First-principles data

* WNiP2 [P63/mmc], (10-10) surface, no spin: DFT-r2SCAN work function 5.1 eV
* RbNaGe2I6 [R3, rhombohedral]: DFT-r2SCAN density 3.95 g/cm³, energy above competing phases 34 meV/atom, cohesive energy 2.51 eV/atom
* Li2IrPt [R-3m, rhombohedral]: r2SCAN+rVV10 volume 13 Å³ per atom
* caesium peroxide (Cs2O2) [Immm, orthorhombic]: a calculation of effective masses (r2SCAN on HSE06's structure, without spin-orbit coupling) mean hole mass in r2SCAN 1.95 mₑ, density-of-states mass of the electrons 1.02 mₑ, electron mass in the lightest direction 0.55 mₑ, electron mass in the heaviest direction 0.90 mₑ, electrons' distance to the next band at their edge 1.06 eV, density-of-states mass of the holes 1.92 mₑ
* Ba2BiI [R-3m, rhombohedral]: r2SCAN+rVV10 density 5.50 g/cm³, energy above competing phases -15 meV/atom, cohesive energy 3.70 eV/atom
* LuAgMgS3 [R3m, rhombohedral]: DFT-PBEsol density 5.49 g/cm³
* InTa2S4 [P3m1]: r2SCAN+rVV10 volume 20 Å³ per atom
* TlPb(CO3)F [P-6m2, hexagonal]: DFT-r2SCAN formation energy -1.6 eV per atom